DFT results

DD-PBE0 on HSE06 geometries run on 4H-SiC in No. 186, interstitial Ni atom (Ni_i), 4H polytype, charge +2, spin 1, about C3v symmetry, nucleus: Ni with 6 C at 2.08 to 2.26 Å and 6 Si at 2.15 to 2.56 Å, part of the defect and with the most spin (remark: transition-metal guests' couplings missed their lab check; much of the isotropic part may be the PAW potential's error; the orbital term is left out, and may be large) finished: isotropic ⁶¹Ni hyperfine coupling a = 52.0 MHz